First-principles data

## Ba2PbTiO6 (#26)
G0W0@r2SCAN results
calculated G₀W₀ bandgap E_g entering the impact ionisation rates: 2.06 eV
onset energy of fast impact ionization for holes (G0W0): 3.6 eV
G_0W_0 lifetime τ_e at E − E_CBM = 15 eV: 1.50 fs